Computed values

DFT-r2SCAN gives cubic Mn₅CoS₈ (#216) a d ln μ/d ln V of the magnetic moment μ of 0.60 and a bulk modulus (K) of 72.2 GPa.
r2SCAN+rVV10 shifted to the HSE06 gap predicts that rhombohedral PuCaBr₆ (#148) has a static refractive index n(0) of 2.00, an electronic dielectric constant of 3.99, a refractive index at a wavelength of 589 nm of 2.27, a long-wavelength Δn of 0.058, a refractive-index anisotropy at 589 nm of 0.230 and a direct absorption onset at α = 1 μm⁻¹ of 2.08 eV.
DFT-r2SCAN gives SrMg2PtZn (I4mm) a plasma energy of 5.05 eV, a Fermi-surface rms average of vF of 7.04 ×10⁵ m/s, an electrical resistivity times electron MFP of 14.9 ×10⁻¹⁶ Ω m², a lowest free-carrier plasma energy of 5.04 eV, a highest plasma frequency ωp in any direction of 5.05 eV and a ρ0λ along the best axis of 14.3 ×10⁻¹⁶ Ω m².
r2SCAN+rVV10 predicts that trigonal SmSrKBr₆ (#163) (remark: 4f levels left out) has a ΔE_hull of 52 meV/atom and a mass per unit volume of 3.72 g/cm³.